Simulation summary

DD-PBE0 predicts that F occupying the oxygen site in underdense a-InGaZnO$_{4}$ (ρ = 4.75 g cm⁻³) (remark: a learned potential made the glass; not checked against measurements) has a width (standard deviation) of the distribution over sites of V_O filling energies (from half a molecule of F$_{2}$, charge going from 0 to +1, E$_{F}$ = E$_{CBM}$) of 0.42 eV.
ωB97M-V//ωB97X-D3(BJ) predicts that WF$_{2}$(NH$_{2}$)⁻(g) → WF$_{2}$(g) + NH$_{2}$⁻(g) (remark: not checked against measurements; a ground state's spin is unsure) has an E$_{diss}$ at 0 K of 3.76 eV.
r2SCAN-D4//ωB97X-D3(BJ) predicts that e + TiF(NH$_{2}$) → F + Ti(NH$_{2}$)+ + 2e (dissociative ionization, gas phase) (remark: not checked against measurements) has a thermodynamic threshold energy at 0 K of 12.92 eV.
rev-vdW-DF2 predicts that the band of the rock of CH3 bonded to Si (mixed with the antisymmetric Si-C stretch of CH3 bonded to Si; the 4th highest in wavenumber of 4 such; one mode per cell) at the reacting site after the step O-H* + SiMe3Cl → O-SiMe2Cl* + CH4 on hydroxylated (101) face of α-cristobalite SiO$_{2}$ with 4.9 OH nm⁻² present as single silanols (A$_{cell}$ = 1.6 nm²) (remark: not checked against measurements; the product may have lower forms) has an IR intensity per cell from the dynamic dipole normal to the surface of 0.0 km/mol.
ωB97M-V//ωB97X-D3(BJ) gives gaseous PHMe (name: hydrido(methyl)phosphorus) (remark: not checked against measurements) a VIE of 8.71 eV, an adiabatic IE of 8.55 eV, a VEA of 0.80 eV, an AEA of 0.87 eV and an anion vertical electron detachment energy (VEDE) of 0.88 eV.
r2SCAN+rVV10 + transition-state theory with a kT/h prefactor predicts that Ge DB with Ge_2O backbonding near the Al$_{2}$O$_{3}$/Ge(001) interface (0.3 Å into the Ge from interface 2, the lower (001) face of Ge against Al2O3, total charge 0, reaction: Ge• + H2 → Ge-H + H) (remark: one path at one site in one model; the released atom ends up bonded, not free; an end point may not be fully relaxed; more than one step, with one saddle converged; the path dips below its start; not checked against measurements) has a log10 of the ZPE-corrected forward rate constant in s⁻¹ at 125 °C of 2.1 and a log10 of the ZPE-corrected forward rate constant in s⁻¹ at 400 °C of 6.7.
G₀W₀@r2SCAN + r2SCAN relaxation energies predicts that an Y-on-Be substitution in wurtzite beryllia (space group No. 186) (remark: an unsure finite-size correction; less sure for a partly filled d or f shell; the host's gap may be too narrow; the carriers probably lie mostly on the host's atoms; not converged with the cell's size; not checked against measurements) has a (2−/3−) thermodynamic transition level above the valence band edge of 9.91 eV.
HSE06 gives an As-on-Mg substitution in rutile magnesium fluoride an emission bandwidth at 300 K for hole capture by a center of charge 0 of 0.93 eV.
transition-state theory on HSE06-D3(BJ)//r2SCAN+rVV10 gives the reaction Ge2H6(g) → GeH3* + GeH3* (dissociative adsorption) at the two atoms of one dimer (bare Si and bare Si) on hydrogen-covered Si(001)-(2×1) surface, apart from the reaction site, with one gallium atom directly underneath that site (lateral cell area of 2.36 nm²) (remark: r2SCAN+rVV10 missed its lab check on barriers) a log10 k$_{ads}$→TS (k in s⁻¹) at 800 °C of 10.4 and a log10 k$_{ads}$→TS (k in s⁻¹) at 1000 °C of 10.8.
r2SCAN predicts that an ordered alloy with Al substituting for 1 of 2 Ga atoms in gallium(III) nitride (GaN) (space group No. 186) (wurtzite, charge-neutral GaAlN$_{2}$ cell, space group P3m1, Al occupying entire (0001) planes, (10$\bar{1}$0)[$\bar{1}$2$\bar{1}$0] shear with all other stress components relaxed) has a true stress in shear at 1.4% strain of 1.74 GPa, a true stress in shear at 3.5% strain of 4.32 GPa, a true stress in shear at 7% strain of 8.45 GPa, a true stress in shear at 10.5% strain of 12.2 GPa, a true stress in shear at 14% strain of 15.4 GPa and a true stress in shear at 17.5% strain of 17.9 GPa.
CCSD(T)//PBE0-D3(BJ) gives the gas-phase reaction Si(tBu)Cl3 → SiHCl3 + Me2C=CH2 (remark: not checked against measurements) a reaction enthalpy ΔH$_{r}$ at T = 298 K of 125.1 kJ mol⁻¹.
r2SCAN gives an O atom (bonded to 1 In and 3 Zn; 3.13 Å from the defect) at an O vacancy (charge 0; the missing O was bonded to 2 In and 2 Zn; nearest metals Zn at 1.6 Å, Zn at 1.8 Å, In at 1.9 Å, In at 2.8 Å and Zn at 2.9 Å) in a-InZnO (In:Zn = 1:3) (remark: not checked against measurements; a learned potential made the glass; with the core hole its sign may differ) an initial-state oxygen 1s core-electron binding energy minus its mean value in the film without defects of -0.11 eV and an initial-state contribution to the O 1s binding energy shift, referenced to the same atom with no defect present of 0.09 eV.
PBE0-D3(BJ)/SMD//B3LYP-D4 gives the splitting of the Si–Si bond of the SiGe model cluster SiH$_{2}$(OH)-Si(SiH$_{3}$)$_{2}$GeH$_{3}$ with water as both reactant and solvent (direct pathway with no adduct intermediate, in pure water, 3 extra water molecules treated explicitly) (remark: this method missed its lab check) a free energy of the pre-reaction complex with respect to the isolated reactants at 25 °C of 10.5 kJ mol⁻¹, a Gibbs energy change ΔG at 25 °C on going from the separate reactants to the first transition state (in which Si–O forms, Si–Si breaks and H is transferred) of 72.0 kJ mol⁻¹, a ΔG of the intermediate vs. separated reactants (bond broken, new group bound to the center, 25 °C) of 48.9 kJ mol⁻¹, a ΔG of TS2 vs. separated reactants (H transfer, 25 °C) of 50.1 kJ mol⁻¹ and a G$_{rel}$ of the product complex (25 °C, reference: infinitely separated reactants) of -55.4 kJ mol⁻¹.
LAK on r2SCAN geometries predicts that an O atom (bonded to 3 Ga; 2.40 Å from the defect) at an O vacancy holding two H (charge 0; as two H on metals; the missing O was bonded to 3 Ga; nearest metals Ga at 1.6 Å, Ga at 2.0 Å, Ga at 2.1 Å, Ga at 3.5 Å and Ga at 3.5 Å) in a-GaZnO (Ga:Zn = 5:1) (remark: such values missed their lab check; a learned potential made the glass) has a C_Q(¹⁷O) of 3.37 MHz.
harmonic transition-state theory on rev-vdW-DF2 gives *SiCl$_{2}$F → *SiClF + *Cl on t-WSi$_{2}$(112) (tetragonal phase, Si-terminated) (remark: this method missed its lab check on barriers; the saddle has no imaginary mode on a rigid slab; the surface itself rearranges) a log10 of the forward rate coefficient in s⁻¹ at 200 °C of 10.9, a log10 of the forward rate coefficient in s⁻¹ at 300 °C of 11.1, a log10 of the forward rate coefficient in s⁻¹ at 400 °C of 11.3 and a log10 of the reverse rate constant in s⁻¹ at 300 °C, per site at unit coverages of 8.4.
ωB97X-D3(BJ) predicts that gaseous AlMe2(OSiMe3)⁺ (doublet, cation of: dimethyl(trimethylsiloxo)aluminium) has a net Hirshfeld charge on the Al atom of 0.78 e, a least positive Hirshfeld group charge among the methyl ligands of 0.03 e, a maximum Hirshfeld charge on a single methyl ligand of 0.29 e, a Hirshfeld charge on the trimethylsiloxo ligand of -0.10 e, a Hirshfeld spin density on Al of 0.11 and a lowest net spin N$_{α}$ − N$_{β}$ on one Me ligand (Hirshfeld partitioning) of 0.15.